{"compound": "wurtzite ZnO", "space_group": "P63mc", "system": "Ag on Zn's site next to a vacancy of O, charge +2, spin 1/2, about Cs symmetry, nucleus: Ag with 3 O at 2.04 to 2.13 Å, part of the defect and with the most spin", "method": "PBEsol on HSE06 geometries", "net unpaired spin inside the atomic Voronoi polyhedron [electrons]": 0.307}
{"compound": "rearranged form of fluorinated monoclinic HfO2(-111), with F, then modified (O replaced by 2 F: 4.6 per nm²)", "system": "recoil ejection of HfF4 from the surface, outward-normal kick to the whole HfF4 group incl. shared ligands, 2 Hf-F and 2 F-Hf bonds to the surface, Hf 1.26 Å below the highest atom, 1.31 nm² cell, 0 K, single trajectory at 4.253 eV recoil", "method": "r2SCAN molecular dynamics", "remark": "may be off, as the trajectory didn't conserve energy well", "PE gain (t = 32.04 fs) [eV]": 1.04, "PE gain (t = 71.04 fs) [eV]": 2.14, "PE gain (t = 119.04 fs) [eV]": 2.62, "PE gain (t = 185.04 fs) [eV]": 2.96, "PE gain (t = 263.04 fs) [eV]": 3.25, "PE gain (t = 359.03 fs) [eV]": 3.28}
{"compound": "cubic copper", "space_group": "#225", "system": "Ni solute substituting for Cu at the 60° dislocation with Burgers vector 1/2⟨110⟩, 1/2⟨110⟩(111) slip system, dislocation line along ⟨110⟩, one defect every 7.6 Å along the dislocation", "method": "r2SCAN on PBEsol geometries", "remark": "this method missed its lab check", "binding energy to the dislocation (positive = attractive) [eV]": 0.04}
{"compound": "TiN/o-HfO2/TiN stack in short circuit ((001)-oriented Pca2_1 film, Ti-terminated (111) electrodes)", "system": "8 cation planes thick, rock-salt TiN strained to fit the film, abrupt single-domain model, polarization counted from cubic fluorite, with 1/2 O removed and 1/2 N added for each outermost cation at its top interface, polarized toward the top interface", "method": "RPBE on r2SCAN+rVV10 geometries", "remark": "the same calculation in HSE06 missed its lab check; a band edge is near the Fermi level in r2SCAN+rVV10, so carriers may spill into the film; electrons in the film probably pin an interface's barrier", "electron injection barrier at the electrode from which the polarization points away [eV]": 0.96, "n-type SBH (polarization into the interface) [eV]": 0.26, "p-type SBH (polarization away from the interface) [eV]": 3.57, "p-type SBH (polarization into the interface) [eV]": 4.26}
{"compound": "monoclinic Al7BN8", "space_group": "#8", "system": "substitutional Cr impurity at the Al site (CrAl), ordered-alloy cell, site 4b, N coordination number 4, mean interatomic distance to these N atoms 1.90 Å", "method": "r2SCAN with HSE06 band edges", "remark": "this method missed its lab check on levels", "zero-phonon transition energy for hole capture by the q = 0 defect [eV]": 2.80, "relaxation energy for hole capture in charge state 0 [eV]": 1.08, "average vibrational quantum for hole capture by a center of charge 0 [meV]": 67, "Huang–Rhys factor S (lower bound, hole capture, q = 0)": 16.2, "classical barrier for nonradiative hole capture in charge state 0 [eV]": 0.68, "emission linewidth at 300 K for hole capture by the 0 charge state [eV]": 0.68}
{"compound": "a-ZnSnO3", "system": "reaction Zn-O + NH3 → Zn-NH2 + H-O of one molecule with one Zn-O bond, at one 1.96 Å bond picked for a low product, with the attacked Zn bonded to 4 O, and the leaving O to 3 Zn and 1 Sn at angles of 98°, 109° and 148° to the bond", "method": "rev-vdW-DF2 on r2SCAN+rVV10 geometries", "remark": "not checked against measurements; a learned potential made the glass; other bonds change too; the search is unsure in glasses with a metal; includes a lasting rearrangement of the glass", "energy of the molecular precursor state relative to the gas-phase molecule plus the empty glass [eV]": 0.89}
{"compound": "polar orthorhombic (Pca21) HfO2 with La on 12.5% of the cation sites and compensating vacancies on 3.12% of the O sites, with the dopants filling adjacent cation planes in turn, normal to the polar phase's a axis", "system": "stress-free, Hf28La4O62 cell", "method": "GGA-PBEsol", "remark": "not checked against measurements", "cell parameter a [Å]": 5.275, "b-axis lattice constant [Å]": 5.106, "unit-cell edge c [Å]": 5.111}
{"compound": "diffusion of F toward the bulk at the stepped Mo(321) surface", "system": "10.8 at./nm² of adsorbed F (6 per simulation cell), surface-to-subsurface migration of the weakest-bound atom between its most stable sites, final depth up to 2.15 Å, others as surface spectators", "method": "rev-vdW-DF2 + harmonic transition-state theory", "remark": "not checked against measurements; a lower route may have been missed", "log₁₀(k/s⁻¹) at 200 °C": -40.9, "log₁₀(k/s⁻¹) at 300 °C": -31.6, "log₁₀(k/s⁻¹) at 400 °C": -25.1}
{"compound": "cubic indium phosphide", "space_group": "#216", "system": "interstitial O at the core of the 30° Shockley partial dislocation with P core atoms, Burgers vector 1/6⟨112⟩, line along ⟨110⟩, glide plane (111), core structure: glide set, with its core atoms paired along the line, one defect per 16.7 Å of line", "method": "r²SCAN", "remark": "this method missed its lab check in Si", "E_b to the dislocation (q = 0, E_b > 0 attractive) [eV]": 0.88}
{"compound": "shorted Hf0.5Zr0.5O2-based FeCAP (Pca21 phase, (111) orientation) with Ir(111) electrodes", "system": "6 cation planes thick, ordered alloy, fcc Ir strained to fit the film, abrupt single-domain model, polarization counted from cubic fluorite, with 1 O added for each outermost cation at its top interface", "method": "PBEsol on r2SCAN+rVV10 geometries", "remark": "not checked against measurements", "ferroelectric modulation of the two-interface mean electron barrier (P↑ minus P↓) [eV]": -0.10, "ΔE (P_up state minus P_down state) [J/m^2]": -1.05}
{"compound": "loss of one H atom from adsorbed CH3CCHC to the Ir(100) surface, leaving CH2CCHC* and H*", "method": "harmonic transition-state theory on r2SCAN+rVV10//rev-vdW-DF2", "remark": "the same calculation in rev-vdW-DF2 missed its lab check on barriers", "log10 of the forward rate constant in s⁻¹ at 200 °C": 6.6, "log10 of the forward rate constant in s⁻¹ at 300 °C": 7.7, "log10 of the forward rate constant in s⁻¹ at 400 °C": 8.4, "log₁₀(k_−1/s⁻¹), reverse step, per site with θ = 1 for each reacting adsorbate, T = 300 °C": 4.4}
{"compound": "gas-phase dissociation Y(OH)(OEt)2 → Y(OH)(OEt) + OEt", "method": "r2SCAN-D4//ωB97X-D3(BJ)", "remark": "not checked against measurements; a structure keeps a stray imaginary mode", "BDE(0 K) [eV]": 4.49}